Computed values

formula, space group, theory, long-wavelength refractive index (mean over directions)
Al₂GaInP₄, "P4̄2m, tetragonal", r2SCAN meta-GGA, 2.893